Task: estimate the DFT (r2SCAN) result for orthorhombic Co₂Fe (space group Cmmm).
Answer: interband ε2 (0.5 eV) 43, interband ε2 (0.75 eV) 23, interband ε2 (1 eV) 16, interband ε2 (1.25 eV) 9.9, interband ε2 (1.5 eV) 10 and interband ε2 (2 eV) 17

Q: What does DFT (r2SCAN) give for tetragonal CoMnCaSi₂ (space group I4̄m2)?
A: The electrons per atom (filled shells, Mn 3d) is 5.8, the band centre from the Fermi level (filled shells, Mn 3d) is -2.82 eV, the electrons per atom (filled shells, Co 3d) is 8.0, the band centre from the Fermi level (filled shells, Co 3d) is -1.88 eV, the electrons per atom (filled shells, Si 3p) is 3.4 and the band centre from the Fermi level (filled shells, Si 3p) is -3.19 eV.

Task: estimate the DFT (r2SCAN) result for tetragonal Zr₂SiAsS₂ (space group P4̄m2) (remark: metallic, and in good metals electrons carry most of the heat).
Answer: bulk over shear modulus 2.08, longitudinal sound speed 6.13 km/s, transverse sound speed 3.32 km/s, mean sound speed 3.70 km/s, Debye temperature 423 K and minimum lattice thermal conductivity 1.0 W/(m K)

Q: What does DFT (r2SCAN) give for orthorhombic Ga₄Pd₃Ca₂ (space group Fmmm)?
A: The interband ε2 (0.5 eV) is 88, the interband ε2 (0.75 eV) is 63, the interband ε2 (1 eV) is 47, the interband ε2 (1.25 eV) is 36, the interband ε2 (1.5 eV) is 27 and the interband ε2 (2 eV) is 14.

Task: estimate the hybrid DFT (HSE06) result for MnWO3Cl2 (space group Cmcm).
Answer: computed band gap 3.35 eV

Task: estimate the DFT (r2SCAN) result for tetragonal ZnAu₂MgLa (space group I4̄m2).
Answer: reflectance (450 nm) 49 %, reflectance (550 nm) 63 %, reflectance (633 nm) 63 % and reflectance (650 nm) 65 %

Q: What does DFT (r2SCAN) give for rhombohedral InPd₄Mg₂Sb (space group R3̄m)?
A: The absorption of a small sphere in water (400 to 700 nm) is 27 μm²/μm³ and the absorption of a small sphere in water (700 to 1350 nm) is 4.4 μm²/μm³.

Task: estimate the r²SCAN+rVV10 result for TlI3 (space group R-3m).
Answer: distance to the next valence band 0.09 eV

Q: What does r²SCAN+U give for trigonal Na₂UP₂O₈ (space group P3̄)?
A: The electrons per atom (filled shells, U 6d) is 1.3, the band centre from the valence band top (filled shells, U 6d) is -5.46 eV, the electrons per atom (filled shells, U 5f) is 2.7, the band centre from the valence band top (filled shells, U 5f) is -0.82 eV, the electrons per atom (filled shells, P 3p) is 1.1 and the band centre from the valence band top (filled shells, P 3p) is -6.31 eV.

Q: What does DFT (r2SCAN) give for orthorhombic Zn₃MgBa₃ (space group Cmcm)?
A: The plasma frequency is 2.22 eV, the rms Fermi velocity is 3.06 ×10⁵ m/s, the resistivity times mean free path is 32.8 ×10⁻¹⁶ Ω m², the lowest plasma frequency is 1.90 eV, the highest plasma frequency is 2.48 eV and the resistivity times mean free path along best axis is 26.8 ×10⁻¹⁶ Ω m².

Task: estimate the DFT (r2SCAN) result for HfZr2Se4 (space group C2/m).
Answer: quadrupole coupling size (Zr) 17.1 MHz and highest NQR line (Zr) 5.14 MHz

Q: What does DFT (r2SCAN) give for recoil-free γ-ray resonance absorption by europium-151 in cubic InEuF₆ (space group Fm3̄m)?
A: The isomer shift against EuF3 (Eu) is 2.0 mm/s.

Q: What does DFT (r2SCAN) give for Ca2NbNi3As4 (space group P-4m2)?
A: The states at the Fermi level per eV per atom of its element (Ca 3d) is 0.23, the states at the Fermi level per eV per atom of its element (Nb 4d) is 1.77, the states at the Fermi level per eV per atom of its element (Ni 3d) is 0.47, the states at the Fermi level per eV per atom of its element (As 4s) is 0.033 and the states at the Fermi level per eV per atom of its element (As 4p) is 0.22.

Q: What does DFT (r2SCAN) give for monoclinic Ru₃Sc₇ (space group C2/m)?
A: The reflectance (450 nm) is 55 %, the reflectance (550 nm) is 57 %, the reflectance (633 nm) is 57 % and the reflectance (650 nm) is 57 %.

Task: estimate the DFT (r2SCAN) result for trigonal TlIrMgH₆ (space group P312).
Answer: electron mass (in the ab plane) 0.51 m_e and electron mass (along c) 0.45 m_e

Task: estimate the DFT (r2SCAN) result for trigonal Al₆PdY₂ (space group P3̄m1).
Answer: field gradient Vzz (Y) 5.05 ×10²¹ V/m², field gradient's asymmetry (Y) 0.00, field gradient Vzz (Pd) 1.47 ×10²¹ V/m², field gradient's asymmetry (Pd) 0.00, quadrupole coupling size (Pd) 23.5 MHz and highest NQR line (Pd) 7.06 MHz

Task: estimate the DFT (r2SCAN) result for hexagonal In₃Pt₂Zr₃ (space group P6̄2m).
Answer: states at Fermi level with spin-orbit coupling 0.49 per eV per atom

Task: estimate the r²SCAN+rVV10 result for triclinic C₂₂H₂₃ClN₂O₃ (space group P1).
Answer: elastic constant (C44) 11.1 GPa, elastic constant (C55) 7.3 GPa, elastic constant (C66) 4.4 GPa, elastic constant (C14) -1.1 GPa, elastic constant (C15) 0.8 GPa and elastic constant (C16) 0.0 GPa

Task: estimate the r²SCAN+U result for tetragonal HfFeSr₂O₆ (space group P4/mmm) (remark: metallic, and in good metals electrons carry most of the heat).
Answer: bulk over shear modulus 1.63, longitudinal sound speed 6.80 km/s, transverse sound speed 3.95 km/s, mean sound speed 4.38 km/s, Debye temperature 558 K and minimum lattice thermal conductivity 1.5 W/(m K)

Task: estimate the DFT (r2SCAN) result for orthorhombic Ga₄Cu₄Mg₃ (space group Immm).
Answer: width of hyperbolic range 0.00 eV and mean interband ε2 from 800 to 2500 nm 50

Q: What does DFT (r2SCAN) give for tetragonal InCoMn₂C (space group P4/mmm)?
A: The plasma frequency is 3.64 eV, the rms Fermi velocity is 4.24 ×10⁵ m/s, the resistivity times mean free path is 16.7 ×10⁻¹⁶ Ω m², the lowest plasma frequency is 3.40 eV, the highest plasma frequency is 3.75 eV and the resistivity times mean free path along best axis is 15.3 ×10⁻¹⁶ Ω m².

Q: What does r²SCAN+U+rVV10 give for monoclinic VCdI₄ (space group C2/m)?
A: The volume is 34.3 Å³ per atom.

Q: What does r²SCAN+U give for monoclinic NbCeO₄ (space group C2/c)?
A: The electrons per atom (filled shells, O 2p) is 4.8 and the band centre from the valence band top (filled shells, O 2p) is -4.80 eV.

Q: What does DFT (r2SCAN) give for AlB2-type CrB₂?
A: The permittivity at 633 nm (ε1) is 0.77 and the permittivity at 633 nm (ε2) is 24.